Calculated properties

Crystal & Symmetry & System & Method & Result \\
\hline
Te2Se & C2 & temperature: 900, bands: hse06, carriers: electrons, doping: 19 & AMSET without the carriers' screening of phonons (r²SCAN's bands fitted to HSE06's, with spin-orbit coupling) & POP share of the total electron scattering rate at 900 K (pure crystal) 66 %; intrinsic electron–polar-phonon scattering rate at 900 K 53.6 per ps; Seebeck coefficient calculated with AMSET at 900 K and an electron concentration of 10¹⁹ cm⁻³ -351 μV/K \\
ZnSb$_2$ & P2$_1$/c & temperature: 900, bands: hse06, carriers: electrons, doping: 19 & AMSET without the carriers' screening of phonons (r²SCAN's bands fitted to HSE06's, with spin-orbit coupling) & POP share of the total electron scattering rate at 900 K (pure crystal) 76 %; intrinsic electron–polar-phonon scattering rate at 900 K 27.3 per ps; AMSET n-type conductivity at 900 K for n = 10¹⁹ cm⁻³ 129 S/cm; Seebeck coefficient calculated with AMSET at 900 K and an electron concentration of 10¹⁹ cm⁻³ -411 μV/K \\
ScSe$_2$ & C2/m & - & AMSET without the carriers' screening of phonons (r²SCAN's bands fitted to HSE06's, with spin-orbit coupling) & POP share of the total electron scattering rate at 900 K (pure crystal) 98 %; n-type power factor anisotropy at 900 K (AMSET, best-axis peak over worst-axis value at the same doping) 3.5; maximum n-type power factor along the best axis at 900 K (AMSET) 25.2 μW/(cm K²); AMSET n-type conductivity at 900 K for n = 10¹⁹ cm⁻³ 20 S/cm; electron drift mobility μ computed using AMSET at a carrier density of 10¹⁹ cm⁻³ and 900 K 13 cm2/V·s \\
LaOS & Cmce & - & AMSET without the carriers' screening of phonons (r²SCAN's bands fitted to HSE06's, with spin-orbit coupling) & POP share of the total electron scattering rate at 900 K (pure crystal) 89 %; n-type power factor anisotropy at 900 K (AMSET, best-axis peak over worst-axis value at the same doping) 116.8; maximum n-type power factor along the best axis at 900 K (AMSET) 25.4 μW/(cm K²); AMSET n-type conductivity at 900 K for n = 10¹⁹ cm⁻³ 5 S/cm; electron drift mobility μ computed using AMSET at a carrier density of 10¹⁹ cm⁻³ and 900 K 3 cm2/V·s \\
SnGeSe2 & R3m & temperature: 900, bands: hse06, carriers: electrons, doping: 19 & AMSET without the carriers' screening of phonons (r²SCAN's bands fitted to HSE06's, with spin-orbit coupling) & POP share of the total electron scattering rate at 900 K (pure crystal) 69 %; intrinsic electron–polar-phonon scattering rate at 900 K 122.9 per ps; AMSET n-type conductivity at 900 K for n = 10¹⁹ cm⁻³ 36 S/cm; Seebeck coefficient calculated with AMSET at 900 K and an electron concentration of 10¹⁹ cm⁻³ -430 μV/K \\
TlCuO & P21/m & - & AMSET without the carriers' screening of phonons (r²SCAN's bands fitted to HSE06's, with spin-orbit coupling) & POP share of the total electron scattering rate at 900 K (pure crystal) 94 %; n-type power factor anisotropy at 900 K (AMSET, best-axis peak over worst-axis value at the same doping) 5.2; maximum n-type power factor along the best axis at 900 K (AMSET) 13.7 μW/(cm K²); AMSET n-type conductivity at 900 K for n = 10¹⁹ cm⁻³ 9 S/cm; electron drift mobility μ computed using AMSET at a carrier density of 10¹⁹ cm⁻³ and 900 K 6 cm2/V·s \\
Cd$_7$MgTe$_{16}$ & P$\bar{4}$ & - & AMSET without the carriers' screening of phonons (r²SCAN's bands fitted to HSE06's, with spin-orbit coupling) & POP share of the total electron scattering rate at 900 K (pure crystal) 92 %; n-type power factor anisotropy at 900 K (AMSET, best-axis peak over worst-axis value at the same doping) 1.9; maximum n-type power factor along the best axis at 900 K (AMSET) 21.5 μW/(cm K²); AMSET n-type conductivity at 900 K for n = 10¹⁹ cm⁻³ 22 S/cm; electron drift mobility μ computed using AMSET at a carrier density of 10¹⁹ cm⁻³ and 900 K 13 cm2/V·s \\
ZnAg$_2$O$_2$ & C2/c & - & AMSET without the carriers' screening of phonons (r²SCAN's bands fitted to HSE06's, with spin-orbit coupling) & POP share of the total electron scattering rate at 900 K (pure crystal) 92 %; n-type power factor anisotropy at 900 K (AMSET, best-axis peak over worst-axis value at the same doping) 1.4; maximum n-type power factor along the best axis at 900 K (AMSET) 7.8 μW/(cm K²); AMSET n-type conductivity at 900 K for n = 10¹⁹ cm⁻³ 27 S/cm; electron drift mobility μ computed using AMSET at a carrier density of 10¹⁹ cm⁻³ and 900 K 17 cm2/V·s \\
MgSnSb2 & I-42d & temperature: 900, bands: hse06, carriers: electrons, doping: 19 & AMSET without the carriers' screening of phonons (r²SCAN's bands fitted to HSE06's, with spin-orbit coupling) & POP share of the total electron scattering rate at 900 K (pure crystal) 79 %; intrinsic electron–polar-phonon scattering rate at 900 K 33.0 per ps; Seebeck coefficient calculated with AMSET at 900 K and an electron concentration of 10¹⁹ cm⁻³ -320 μV/K \\
CdAs$_2$ & I4$_1$22 & temperature: 900, bands: hse06, carriers: electrons, doping: 19 & AMSET without the carriers' screening of phonons (r²SCAN's bands fitted to HSE06's, with spin-orbit coupling) & POP share of the total electron scattering rate at 900 K (pure crystal) 83 %; intrinsic electron–polar-phonon scattering rate at 900 K 93.8 per ps; AMSET n-type conductivity at 900 K for n = 10¹⁹ cm⁻³ 105 S/cm; Seebeck coefficient calculated with AMSET at 900 K and an electron concentration of 10¹⁹ cm⁻³ -328 μV/K \\
Mg3HgSe4 & P-43m & - & AMSET without the carriers' screening of phonons (r²SCAN's bands fitted to HSE06's, with spin-orbit coupling) & POP share of the total electron scattering rate at 900 K (pure crystal) 97 %; n-type power factor anisotropy at 900 K (AMSET, best-axis peak over worst-axis value at the same doping) 1.0; maximum n-type power factor along the best axis at 900 K (AMSET) 3.4 μW/(cm K²); AMSET n-type conductivity at 900 K for n = 10¹⁹ cm⁻³ 52 S/cm; electron drift mobility μ computed using AMSET at a carrier density of 10¹⁹ cm⁻³ and 900 K 32 cm2/V·s \\
Sn$_4$AlInNa$_2$ & P2$_1$ & temperature: 900, bands: hse06, carriers: electrons, doping: 19 & AMSET without the carriers' screening of phonons (r²SCAN's bands fitted to HSE06's, with spin-orbit coupling) & POP share of the total electron scattering rate at 900 K (pure crystal) 88 %; intrinsic electron–polar-phonon scattering rate at 900 K 35.9 per ps; AMSET n-type conductivity at 900 K for n = 10¹⁹ cm⁻³ 249 S/cm; Seebeck coefficient calculated with AMSET at 900 K and an electron concentration of 10¹⁹ cm⁻³ -348 μV/K \\